When orthorhombic Co7Pt [Fmm2] (in the unit cell of Ru7Pt) is calculated with GGA-PBEsol, the calculated band gap is 0.00 eV.
When orthorhombic FePt2Mn [Pmmm] is calculated with HISS (remark: not the ground state; doubtful: the cell isn't fully relaxed), the density of states within about 0.2 eV of the Fermi level is 0.210 states/eV per atom, the spin polarisation near the Fermi level is -20.50 % and the largest spin moment on one atom is 4.429 μB.
We ran LDA on monoclinic TiV2SnS8 [P2/m] and found that its magnetic moment is 0.14 μB per atom.
When rhombohedral Pb5Hf3Ti2O15 [R3m] is calculated with HSE06, the lattice constant a is 5.722 Å, the lattice constant c is 35.60 Å, the density is 9.412 g/cm³, the mean distance to the nearest neighbour is 2.059 Å, the shortest distance from Pb to its first shell of neighbours is 2.412 Å and the longest distance from Pb to its first shell of neighbours is 2.549 Å.
When monoclinic carbon tetrafluoride [C2/c] (under 2 GPa pressure) is calculated with HSE06+D3 (remark: without LO-TO splitting), the highest zone-center phonon is 1347 cm⁻¹.
We ran sX-LDA on hexagonal YGaGe [P6_3/mmc] and found that its density of states within about 0.2 eV of the Fermi level is 0.226 states/eV per atom.
When Ni5Al6 [Immm] is calculated with GGA-PBEsol, the formation energy is -0.63 eV per atom.
We ran HSE06 on BiFeO3 [P4mm] (+2.4% uniaxial strain along [110]) and found that its calculated band gap is 2.83 eV.